First-principles data

DFT (PBEsol) gives the (110) surface of MnCoO4 (space group Imma) (4.0 Å film) a total magnetic moment per atom of 0.3 μ_B/atom.